DFT results

orthorhombic Al1 As2 Ga2 Sb1 (space group C222) by BEEF-vdW → atomic volume 21 Å^3/atom